DFT-PBEsol predicts that HfZrTi2S8 (P422) has a density of 4.543 g/cm³, a mean distance to the nearest neighbour of 2.376 Å, a lattice constant a of 6.187 Å, a lattice constant c of 5.938 Å and a mean distance from the S site to its first shell of neighbours of 2.322 Å.
DFT-PBEsol gives La3YC (Pm-3m) a density of 5.955 g/cm³, a mean distance to the nearest neighbour of 2.840 Å, a lattice constant a of 5.246 Å and a mean distance from the Y site to its 12 nearest neighbours of 3.709 Å.
DFT-PBEsol gives Cs₂CdS₂O₆ (R3̄m, No. 166) a density of 4.669 g/cm³, a mean distance to the nearest neighbour of 1.898 Å, a lattice constant a of 5.634 Å, a lattice constant c of 20.89 Å and a mean distance from the S site to its 3 nearest neighbours of 1.548 Å.
DFT-PBE gives Pt₃Fe (C2/m, No. 12) a density of 17.83 g/cm³, a mean distance to the nearest neighbour of 2.715 Å, a lattice constant a of 9.199 Å, a lattice constant b of 2.761 Å, a lattice constant c of 4.788 Å and a β of the conventional cell of 100.8 °. When Pt3Fe (isoferroplatinum, Pm-3m) is measured, the density is 18.42 g/cm³ (calculated from X-ray cell).
DFT-PBEsol gives ordered Ba₀.₅Sr₀.₅HfO₃ (Fm3̄m, No. 225) a density of 8.036 g/cm³, a mean distance to the nearest neighbour of 2.232 Å, a lattice constant a of 8.244 Å and a mean distance from the Hf site to its 6 nearest neighbours of 2.061 Å.
DFT-PBEsol predicts that cubic Ag₂O (+0.8% isotropic strain within the (110) plane) has a density of 7.403 g/cm³, a mean distance to the nearest neighbour of 2.036 Å, a shortest distance from Ag to its first shell of neighbours of 2.036 Å, a longest distance from Ag to its first shell of neighbours of 2.037 Å and a strain normal to the (110) plane of -1.667 %. In the lab, unstrained Ag2O (cubic, Pn-3m) shows a density of 7.22 g/cm³ (298 K).
DFT-PBEsol predicts that ordered In₀.₅Al₀.₅P (P4̄m2, No. 115) has a density of 3.718 g/cm³ and a mean distance to the nearest neighbour of 2.420 Å.
DFT-PBEsol predicts that ScGaN2 (P3m1) has a density of 5.744 g/cm³, a mean distance to the nearest neighbour of 2.165 Å, a lattice constant a of 3.099 Å and a lattice constant c of 14.88 Å.
DFT-PBE predicts that InYSb2N4 (Pmm2) has a density of 6.968 g/cm³, a mean distance to the nearest neighbour of 2.274 Å, a lattice constant a of 4.833 Å, a lattice constant b of 4.856 Å, a lattice constant c of 5.110 Å and a mean distance from the Sb site to its 3 nearest neighbours of 2.320 Å.
DFT-PBEsol predicts that Sr₂PbTiO₆ (I4/m, No. 87) has a density of 6.649 g/cm³, a mean distance to the nearest neighbour of 2.100 Å, a lattice constant a of 5.655 Å, a lattice constant c of 8.220 Å and a shortest distance from Pb to another atom of 2.144 Å.
DFT-PBE predicts that ordered NbZr₀.₅Ti₀.₅O₄ (P4̄2m, No. 111) has a density of 5.827 g/cm³, a mean distance to the nearest neighbour of 1.981 Å, a lattice constant a of 5.007 Å, a lattice constant c of 5.149 Å and a mean distance from the Nb site to its 8 nearest neighbours of 2.199 Å.
DFT-PBEsol gives LuNiP (F4̄3m, No. 216) a density of 9.051 g/cm³, a mean distance to the nearest neighbour of 2.508 Å, a lattice constant a of 5.791 Å and a mean distance from the P site to its 4 nearest neighbours of 2.508 Å.
DFT-PBEsol gives ordered Ba₀.₅Sr₀.₅NbO₃ (Fm3̄m, No. 225) a density of 6.336 g/cm³, a mean distance to the nearest neighbour of 2.192 Å, a lattice constant a of 8.099 Å and a mean distance from the Nb site to its 6 nearest neighbours of 2.025 Å.
DFT-PBE gives ordered Mg₀.₇₅Hg₀.₂₅ (P6₃/mmc, No. 194) a density of 5.334 g/cm³, a mean distance to the nearest neighbour of 3.063 Å, a lattice constant a of 6.292 Å, a lattice constant c of 4.966 Å and a mean distance from the Hg site to its 12 nearest neighbours of 3.105 Å. Experiment gives it a = 4.868, c = 8.656 Å (Na3As type).
DFT-PBE gives Li2VOsO6 (R3) a density of 5.945 g/cm³, a mean distance to the nearest neighbour of 1.914 Å, a lattice constant a of 5.055 Å, a lattice constant c of 13.29 Å and a mean distance from the V site to its 6 nearest neighbours of 1.900 Å.
DFT-PBEsol predicts that Bi2MgSnO6 (P4/mmm) has a density of 8.709 g/cm³, a mean distance to the nearest neighbour of 2.105 Å, a lattice constant a of 3.951 Å, a lattice constant c of 8.025 Å and a mean distance from the Bi site to its 12 nearest neighbours of 2.817 Å.